Calculated properties

α-cristobalite SiO2(101) with 4.9 Q3 silanols (single Si-OH) per nm², reaction O-Si(SiCl3)Cl2* + H2O → O-Si(SiCl3)Cl(OH)* + HCl (co-reactant's ligand exchange; following O-H* + Si2Cl6 → O-Si(SiCl3)Cl2* + HCl; the grafted Si is bonded to one O of the surface; SiCl3 = trichlorosilyl), lateral cell area of 1.63 nm² by transition-state theory on rev-vdW-DF2//r2SCAN+rVV10 (remark: r2SCAN+rVV10 missed its lab check on barriers) → base-10 logarithm of the per-site rate (s⁻¹, per free site) of barrier crossing from the gas at 1 Torr and 100 °C 1.5, base-10 logarithm of the per-site rate (s⁻¹, per free site) of barrier crossing from the gas at 1 Torr and 200 °C 1.6, base-10 logarithm of the per-site rate (s⁻¹, per free site) of barrier crossing from the gas at 1 Torr and 300 °C 1.7, base-10 logarithm of the per-site rate (s⁻¹, per free site) of barrier crossing from the gas at 1 Torr and 400 °C 1.8, log₁₀ of the first-order rate constant for reaction from the adsorbed state, in s⁻¹, at 100 °C 4.9, log₁₀ of the first-order rate constant for reaction from the adsorbed state, in s⁻¹, at 200 °C 6.5
Si(100)-(2×1):H with one H on each dimer atom, etch step H2O2(g) → H2O (near the surface, with no covalent bond to it) + O (on its neighbour Si and a further Si), with the surface's Si-Si parted (the first reaction of H2O2 near the Si-Si back bond of (*Si)2(*SiH)SiH), A = 1.18 nm² per surface cell by transition-state theory on rev-vdW-DF2//r2SCAN+rVV10 (remark: r2SCAN+rVV10 missed its lab check on barriers; another bond may react more easily) → log10 of the rate per empty site in s⁻¹ for gas-phase reactant at 1 Torr crossing the barrier at 25 °C -3.3, log10 of the rate per empty site in s⁻¹ for gas-phase reactant at 1 Torr crossing the barrier at 250 °C -1.0, log10 of the rate per empty site in s⁻¹ for gas-phase reactant at 1 Torr crossing the barrier at 600 °C 0.5, log10 of the first-order rate constant in s⁻¹ for reaction of the adsorbed reactant at 25 °C 3.0, log10 of the first-order rate constant in s⁻¹ for reaction of the adsorbed reactant at 250 °C 6.8, log10 of the first-order rate constant in s⁻¹ for reaction of the adsorbed reactant at 600 °C 8.9